Within DFT-HSE06, a substitutional mercury dopant (Hg_C) in cubic diamond (carbon) (charge -1, spin 1/2, about C3v symmetry, nucleus: Hg with 4 C at 1.92 to 1.96 Å, part of the defect, 1.96 Å from the atom with the most spin) (remark: the isotropic part lacks core polarization) is found to have a principal ¹⁹⁹Hg hyperfine value (smallest in size) of -50.8 MHz, a principal ¹⁹⁹Hg hyperfine value (middle in size) of -1098 MHz and a principal ¹⁹⁹Hg hyperfine value (largest in size) of -1098 MHz.